Calculated properties

Li2O8Pd3S [R-3m, No. 166] by DFT-LDA → near-Fermi-level density of states (DOS, window half-width ≈ 0.4 eV) 0.437 states/eV per atom
NbO4Zr [Pc, No. 7] by GGA-PBE → near-Fermi-level density of states (DOS, window half-width ≈ 0.4 eV) 0.439 states/eV per atom
Bi-IV by GGA-PBE (remark: doubtful: the k-mesh, or the interpolation on it, may be too coarse) → near-Fermi-level density of states (DOS, window half-width ≈ 0.4 eV) 0.557 states/eV per atom
Mo6SbS8 [R-3], +4.5% biaxial strain in the (0001) plane, other dimensions held by r²SCAN → near-Fermi-level density of states (DOS, window half-width ≈ 0.4 eV) 0.463 states/eV per atom, strain energy 31.16 meV per atom, average in-plane stress (tensile positive) 5.063 GPa